Simulation summary

Crystal	Symmetry	Method	Result
CuZn2AlS4	I-4	PET-OMAD-S (machine-learned potential)	K0 81 GPa
GeSi2	I-4m2	hybrid DFT (HSE06)	calculated energy gap 1.1 eV